DFT results

Sn6CuSb2 (space group P-62m, No. 189) was studied in DFT (r2SCAN), where its density equals 7.160 g/cm³, its mean distance to the nearest neighbour equals 2.937 Å, its lattice constant a equals 8.042 Å, its lattice constant c equals 4.221 Å and its mean distance from the Sn site to its first shell of neighbours equals 3.288 Å.
NbTaS4 (space group Cm, No. 8) was studied in r²SCAN+D3(BJ), where its density equals 5.729 g/cm³, its mean distance to the nearest neighbour equals 2.456 Å, its lattice constant a equals 11.53 Å, its lattice constant b equals 13.31 Å, its lattice constant c equals 7.187 Å and its β of the conventional cell equals 122.3 °.
Within DFT-PBEsol, SnGd4PTe2 (space group P2/m, No. 10) is found to have a density of 7.768 g/cm³, a mean distance to the nearest neighbour of 2.953 Å, a lattice constant a of 7.396 Å, a lattice constant b of 4.239 Å, a lattice constant c of 7.461 Å and a β of the conventional cell of 109.1 °.
Al2NiCuRh2 (space group Cmmm, No. 65) was studied in DFT (r2SCAN), where its density equals 6.882 g/cm³, its mean distance to the nearest neighbour equals 2.455 Å, its lattice constant a equals 7.821 Å, its lattice constant b equals 8.597 Å and its lattice constant c equals 5.484 Å.
Sn3Se2Te (space group P2/m, No. 10) was studied in DFT (r2SCAN), where its density equals 6.132 g/cm³, its mean distance to the nearest neighbour equals 3.042 Å, its lattice constant a equals 7.518 Å, its lattice constant b equals 4.344 Å, its lattice constant c equals 10.64 Å and its β of the conventional cell equals 90.08 °.
Zr2LaKO6 (space group C2/m, No. 12) was studied in DFT (r2SCAN), where its density equals 3.988 g/cm³, its mean distance to the nearest neighbour equals 2.108 Å, its lattice constant a equals 11.88 Å, its lattice constant b equals 5.752 Å, its lattice constant c equals 6.050 Å and its β of the conventional cell equals 113.2 °.
Within DFT-PBEsol, Pd2Pt3Fe2 (space group C2/m, No. 12) is found to have a density of 15.36 g/cm³, a mean distance to the nearest neighbour of 2.666 Å, a lattice constant a of 8.964 Å, a lattice constant b of 2.719 Å, a lattice constant c of 8.112 Å and a β of the conventional cell of 95.53 °.
RuTlRbF6 (space group F-43m, No. 216) was studied in DFT (r2SCAN), where its density equals 5.388 g/cm³, its mean distance to the nearest neighbour equals 2.174 Å, its lattice constant a equals 8.538 Å and its mean distance from the Rb site to its 12 nearest neighbours equals 3.026 Å.